DFT-LDA predicts that Nb5MoC6 (Cmcm) has a ρ of 8.22 g/cm³, a formation energy ΔEcp relative to the most competing phases of 33 meV atom⁻¹ and a total DOS at the Fermi energy of 0.22 per eV per atom.
r2SCAN+rVV10 predicts that Ti20S21 (Imm2) has a ρ of 4.42 g/cm³, a formation energy ΔEcp relative to the most competing phases of 32 meV atom⁻¹, a cohesive energy of 5.64 eV per atom and a total DOS at the Fermi energy of 0.17 per eV per atom.